Zr at an interstitial site in diamond cubic silicon (charge +1, spin 3/2, about Td symmetry, nucleus: Si with 4 Si at 2.35 to 2.36 Å, 8.06 Å from the atom with the most spin, mean of 24 alike) was studied in PBEsol on HSE06 geometries, where its Voronoi spin population of the atom equals 0.006 electrons.